First-principles data

DFT-HSE06 run on monoclinic C10H12MnN2O6(010) (C2/c), outermost layer 2 H (out of O2H2), subsurface 2 O (out of O2H2) and 2 H, from the bulk band edges finished: E_vac − E_VBM = 6.52 eV
DFT-r2SCAN run on SrBi2Nb2O9 (Cmc21), (110) surface, ending in O over O, Bi and NbO, from the bulk band edges finished: E_vac − E_VBM = 6.79 eV